BaNi2Al (Cmmm) was studied in r2SCAN, where its magnetic moment equals 0.00 μB per atom. MgB6H5 (Imma, orthorhombic) was studied in r2SCAN, where its magnetic moment equals 0.00 μB per atom.